Compound; Space group; Functional; Result
tetragonal InAu5Y4; P4/mmm, No. 123; r²SCAN; "ε2 at 0.5 eV excluding the intraband (Drude) term 76; ε2 at 0.75 eV excluding the intraband (Drude) term 55; ε2 at 1 eV excluding the intraband (Drude) term 31; ε2 at 1.25 eV excluding the intraband (Drude) term 26; ε2 at 1.5 eV excluding the intraband (Drude) term 17; ε2 at 2 eV excluding the intraband (Drude) term 12"
rhombohedral RhLaBr; R-3m, No. 166; r2SCAN+rVV10; "ε2 at 0.5 eV excluding the intraband (Drude) term 0.02; ε2 at 0.75 eV excluding the intraband (Drude) term 0.93; ε2 at 1 eV excluding the intraband (Drude) term 5.0; ε2 at 1.25 eV excluding the intraband (Drude) term 7.8; ε2 at 1.5 eV excluding the intraband (Drude) term 14; ε2 at 2 eV excluding the intraband (Drude) term 23"
orthorhombic InHg2Br; Cmcm, No. 63; r2SCAN+rVV10; "ε2 at 3 eV excluding the intraband (Drude) term 17; ε2 at 5 eV excluding the intraband (Drude) term 4.3"
tetragonal AgPt3Fe2; P4/mmm, No. 123; r²SCAN; "ε2 at 0.5 eV excluding the intraband (Drude) term 32; ε2 at 0.75 eV excluding the intraband (Drude) term 26; ε2 at 1 eV excluding the intraband (Drude) term 24; ε2 at 1.25 eV excluding the intraband (Drude) term 27; ε2 at 1.5 eV excluding the intraband (Drude) term 27; ε2 at 2 eV excluding the intraband (Drude) term 25"
rhombohedral In4AgSbSe8; R3m, No. 160; r2SCAN+rVV10; "ε2 at 3 eV excluding the intraband (Drude) term 8.6; ε2 at 5 eV excluding the intraband (Drude) term 9.2"
tetragonal MgScY; I4mm, No. 107; r²SCAN; "ε2 at 0.5 eV excluding the intraband (Drude) term 60; ε2 at 0.75 eV excluding the intraband (Drude) term 40; ε2 at 1 eV excluding the intraband (Drude) term 30; ε2 at 1.25 eV excluding the intraband (Drude) term 23; ε2 at 1.5 eV excluding the intraband (Drude) term 17; ε2 at 2 eV excluding the intraband (Drude) term 22"
rhombohedral PrCeN2; R-3m, No. 166; r²SCAN; "ε2 at 3 eV excluding the intraband (Drude) term 5.5; ε2 at 5 eV excluding the intraband (Drude) term 3.3"
orthorhombic Zn3Sr; Pnma, No. 62; r²SCAN; "ε2 at 3 eV excluding the intraband (Drude) term 7.2; ε2 at 5 eV excluding the intraband (Drude) term 3.8"
monoclinic ZnIrRh6; C2/m, No. 12; r²SCAN; "ε2 at 0.5 eV excluding the intraband (Drude) term 238; ε2 at 0.75 eV excluding the intraband (Drude) term 160; ε2 at 1 eV excluding the intraband (Drude) term 123; ε2 at 1.25 eV excluding the intraband (Drude) term 88; ε2 at 1.5 eV excluding the intraband (Drude) term 64; ε2 at 2 eV excluding the intraband (Drude) term 32"
orthorhombic GaMg4Si3; Pmm2, No. 25; r²SCAN; "ε2 at 3 eV excluding the intraband (Drude) term 36; ε2 at 5 eV excluding the intraband (Drude) term 6.7"
orthorhombic Rh3MnV2; Cmmm, No. 65; r²SCAN; "ε2 at 0.5 eV excluding the intraband (Drude) term 56; ε2 at 0.75 eV excluding the intraband (Drude) term 43; ε2 at 1 eV excluding the intraband (Drude) term 46; ε2 at 1.25 eV excluding the intraband (Drude) term 51; ε2 at 1.5 eV excluding the intraband (Drude) term 40; ε2 at 2 eV excluding the intraband (Drude) term 40"
MgRhSn4; I4/mcm; r²SCAN; "ε2 at 0.5 eV excluding the intraband (Drude) term 64; ε2 at 0.75 eV excluding the intraband (Drude) term 46; ε2 at 1 eV excluding the intraband (Drude) term 42; ε2 at 1.25 eV excluding the intraband (Drude) term 36; ε2 at 1.5 eV excluding the intraband (Drude) term 31; ε2 at 2 eV excluding the intraband (Drude) term 26"